DFT results

| crystal | space group | system | theory | remark | result | measured |
|---|---|---|---|---|---|---|
| TiAlN2 | Pmmn | - | PBE | doubtful: it includes the strain energy of another functional's geometry | E_f -1.4 eV per atom | - |
| B2 NiMn | - | lattice parameters set to NiTi values | r2SCAN | - | calculated band gap 0.0 eV | unstrained NiMn (L1_0, P4/mmm): band gap 0 eV (a metal, no gap) |